Hf4Mn3Ru (P4/mmm)
functional: r2SCAN
reflectance dip wavelength: 580 nm
dip reflectance: 47 %

Ba2SmCu3O6 (P4/mmm)
functional: r²SCAN+U
maximum sphere-projected spin moment ms without 4f moments: 0.59 μ_B

Rb3FeSe4 (C2)
functional: r²SCAN+rVV10
distance to the convex hull: 67 meV atom⁻¹
E_coh: 3.24 eV/atom
mass density: 3.97 g/cm³

LaAu6Al3 (P1, no. 1)
functional: r2SCAN
C45: -3.9 GPa
C46: -4.1 GPa
C56: 9.7 GPa

Sc6CoCu (I4/mmm, no. 139)
functional: r2SCAN
number of interstitial electrons per formula unit: 0.22

LaPd5Sn (P4/mmm)
functional: r2SCAN
La 5d projected DOS at the Fermi level (states/eV per La atom): 0.17
La 4f projected DOS at the Fermi level (states/eV per La atom): 0.024
Pd 4d projected DOS at the Fermi level (states/eV per Pd atom): 0.051
Sn 5s projected DOS at the Fermi level (states/eV per Sn atom): 0.066
Sn 5p projected DOS at the Fermi level (states/eV per Sn atom): 0.19

C13H18N2O7 (P1)
functional: r²SCAN+rVV10
distance to the convex hull: 207 meV atom⁻¹
E_coh: 4.71 eV/atom
mass density: 1.52 g/cm³

CaCu2Ga2 (P4/nmm, no. 129)
functional: r2SCAN
real relative permittivity (n² − k²) at 633 nm: -17
imaginary part of the dielectric constant at a wavelength of 633 nm: 16

VCrPt6 (P4/mmm, no. 123)
functional: r2SCAN
remark: metallic, and in good metals electrons carry most of the heat
Pugh's ductility index (B/G): 2.29
longitudinal sound velocity: 4.68 km/s
vt: 2.46 km/s
vm: 2.75 km/s
Debye temperature: 334 K
κ_min: 0.89 W/(m·K)

Ba3Ga4Sn7 (C2/m, no. 12)
functional: r2SCAN
per-atom electron population of the occupied Sn(5s) states: 1.5
centre of gravity of the occupied Sn 5s states with respect to the Fermi energy: -7.05 eV
per-atom electron population of the occupied Sn(5p) states: 2.7
centre of gravity of the occupied Sn 5p states with respect to the Fermi energy: -2.91 eV

Sr8Mn2PtN8 (C2/m)
functional: r2SCAN
C46: -0.6 GPa

Ba6IrAg (P-31c, no. 163)
functional: r2SCAN
C11: 21.4 GPa
C12: 7.4 GPa
C13: 5.6 GPa
C33: 24.9 GPa
C44: 4.9 GPa
C15: -2.2 GPa

Ba2FePtO6 (Fm-3m, no. 225)
functional: r²SCAN+U
per-atom electron population of the occupied Ba(5p) states: 5.9
centre of gravity of the occupied Ba 5p states with respect to the Fermi energy: -10.65 eV
per-atom electron population of the occupied Fe(3d) states: 5.7
centre of gravity of the occupied Fe 3d states with respect to the Fermi energy: -6.08 eV
per-atom electron population of the occupied Pt(5d) states: 7.4
centre of gravity of the occupied Pt 5d states with respect to the Fermi energy: -4.56 eV

HgGe4Br8 (C2/m, no. 12)
functional: r²SCAN+rVV10
atomic volume: 31.1 Å³ per atom

Fe2Pd6Pt (P2_1/c, no. 14)
functional: r2SCAN
Fe 3d projected DOS at the Fermi level (states/eV per Fe atom): 0.51
Pd 4d projected DOS at the Fermi level (states/eV per Pd atom): 0.41
Pt 5d projected DOS at the Fermi level (states/eV per Pt atom): 0.55

Sr2Ag5Al3 (Ibam)
functional: r2SCAN
ε2 at 0.5 eV excluding the intraband (Drude) term: 66
ε2 at 0.75 eV excluding the intraband (Drude) term: 63
ε2 at 1 eV excluding the intraband (Drude) term: 54
ε2 at 1.25 eV excluding the intraband (Drude) term: 37
ε2 at 1.5 eV excluding the intraband (Drude) term: 25
ε2 at 2 eV excluding the intraband (Drude) term: 15

Ag2NiMn2S6 (C2/m, no. 12)
functional: r2SCAN
largest local spin moment inside an integration sphere: 2.99 μ_B

Ag2AuIn (F-43m, no. 216)
functional: r2SCAN
Bader partial charge averaged over Ag sites: 0.00 e
Bader partial charge averaged over Au sites: -0.65 e
Bader partial charge averaged over In sites: 0.64 e

La2Rh4Ge3Sb (P-4m2, no. 115)
functional: r2SCAN
C11: 195 GPa
C12: 91.7 GPa
C13: 117 GPa
C33: 185 GPa
C44: 57.6 GPa
C66: 48.0 GPa

Fr3YF7 (Cm)
functional: r2SCAN
closest F–F contact distance: 1.94 Å
nearest-neighbour Y–F distance: 2.16 Å
nearest-neighbour Fr–F distance: 2.98 Å

Ca2PdGa3Al4 (P-4m2, no. 115)
functional: r2SCAN
C11: 113 GPa
C12: 44.2 GPa
C13: 49.4 GPa
C33: 139 GPa
C44: 36.6 GPa
C66: 34.1 GPa

C7H10CuO10 (P-1, no. 2)
functional: HSE06
magnitude of the largest Cu magnetic moment within atomic spheres: 0.80 μ_B

CuMgO2 (I4_1/amd, no. 141)
functional: HSE06
calculated band-gap energy: 3.66 eV

Zr4Zn2C (Fd-3m)
functional: r2SCAN
bulk modulus B0: 130 GPa

YNb2Co2 (I4/mmm, no. 139)
functional: r2SCAN
shear modulus μ: 54.2 GPa
modulus of elasticity: 144 GPa
Poisson ratio: 0.33
mass density: 7.33 g/cm³
bulk modulus under hydrostatic loading: 136 GPa
universal elastic anisotropy (AU): 0.28

La2Cu3Ga4Al (P-4m2, no. 115)
functional: r2SCAN
ε2 at 0.5 eV excluding the intraband (Drude) term: 62
ε2 at 0.75 eV excluding the intraband (Drude) term: 34
ε2 at 1 eV excluding the intraband (Drude) term: 25
ε2 at 1.25 eV excluding the intraband (Drude) term: 20
ε2 at 1.5 eV excluding the intraband (Drude) term: 18
ε2 at 2 eV excluding the intraband (Drude) term: 18

C13H10Br2N2O (P21212)
functional: r²SCAN+rVV10
distance to the convex hull: 280 meV atom⁻¹
E_coh: 5.05 eV/atom
mass density: 1.98 g/cm³

RbAg2Be2F7 (R32)
functional: r2SCAN
nearest-neighbour Be–F distance: 1.53 Å
nearest-neighbour Ag–F distance: 2.46 Å
nearest-neighbour Rb–F distance: 2.77 Å

TlAlO2 (Fd-3m, no. 227)
functional: r2SCAN
slope of Eg versus pressure: 18.1 meV/GPa
calculated band-gap deformation potential dE_g/d ln V: -1.93 eV
calculated direct band gap deformation potential ∂Eg,dir/∂ln V: -2.37 eV
bulk modulus under hydrostatic loading: 107 GPa

KPt(PO4)2 (P-3, no. 147)
functional: r2SCAN
worst-axis ρ0λ: 400 ×10⁻¹⁶ Ω m²
spin polarization of the current: -95 %

Ca3SnSe4 (Cmmm)
functional: r²SCAN+rVV10
E_f: -1.83 eV/atom

V3Co20B6 (Fm-3m, no. 225)
functional: r2SCAN
volume magnetization μ0M: 0.90 T
DOS spin polarization at EF: -50 %